r²SCAN+rVV10 run on silicon-rich amorphous SiN:H containing 13 at.% hydrogen (modeled as Si52N56H16), reaction Si-N + HCl → Si-Cl + H-N of one molecule with one Si-N bond, at one 1.76 Å bond selected for its low-energy transition state, attacked Si coordinated to 3 N and 1 Si, leaving N to 3 Si at 106° and 117° to that bond (remark: the glass is a bond-switching model) finished: zero-point correction to the energy of the molecule beside the bond before it reacts (relative to the free gas and the empty glass) = 0.05 eV
r²SCAN+rVV10 run on amorphous SiOCN network in which 11% of the atoms are hydrogen (simulation cell Si40O40N18C10H14), reaction Si-C + H2S → Si-SH + H-C of one molecule with one Si-C bond, one typical scissile bond of 1.88 Å, first coordination shell of the attacked Si: 2 O, 1 N, 1 C, of the leaving C: 2 H, 2 Si at 106°, 106° and 129° from the bond (remark: the glass is a bond-switching model) finished: zero-point correction to the energy of the molecule beside the bond before it reacts (relative to the free gas and the empty glass) = 0.11 eV, zero-point correction to the transition-state energy (relative to the free gas and the empty glass) = -0.01 eV, zero-point correction to the reaction energy (from the free gas and the empty glass) = 0.20 eV